Calculated properties

Pd2Pt2SeSTe2 in P3m1 by DFT-PBEsol -> DOS near E_F (about ±0.2 eV) 0.513 states/eV per atom
MoSb in P-6m2 by DFT-PBE -> lowest optical phonon frequency at Γ (imaginary shown as negative) 227.9 1/cm
MoReSe4, sheet by DFT-PBEsol -> work function Φ 4.33 eV
ScAl5N6 in C2/m, +2% uniaxial strain along [010] by mBJ -> calculated minimum direct band gap 4.016 eV